Calculated properties

Li4CaN3H3 [Imm2] by r2SCAN -> formation energy -0.6 eV/atom